crystal; space group; theory; net spin moment [Bohr magnetons per atom]
LuRhGe (lutetium rhodium germanide); Pnma, #62; DFT-r2SCAN; 0.00